Simulation summary

According to PET-MAD-S 1.6+D3(BJ) (machine-learned potential), Ba2ZrSnO6 (space group Fm-3m) has an average volume per atom of 14.3 A^3/atom. According to PBEsol, tetragonal LaPtAs (space group I41md) (ε_biax = +3% in the (110) plane) has an average volume per atom of 22.8 A^3/atom. According to HISS, tetragonal MgInZr8Cu2 (space group I4/mmm) has an average volume per atom of 21.2 A^3/atom. According to r2SCAN, In2Ga4AlP7 (space group Imm2) (-1% uniaxial strain along [100]) has an average volume per atom of 21.7 A^3/atom. According to HSE06, tetragonal K2OsO2Br4 (space group I4/mmm) has an average volume per atom of 28.7 A^3/atom. According to optB88-vdW, In2Ga3P2As3 (space group Imm2) (-1% biaxial strain in the (001) plane) has an average volume per atom of 25.0 A^3/atom. At the optB88-vdW level, tetragonal Ir2CuZn (space group P4mm) (ε_[100] = +1.5%, uniaxial) shows an average volume per atom of 14.0 A^3/atom. At the PET-OMAD-S (machine-learned potential) level, orthorhombic CuGaSTe (space group I212121) shows an average volume per atom of 22.3 A^3/atom.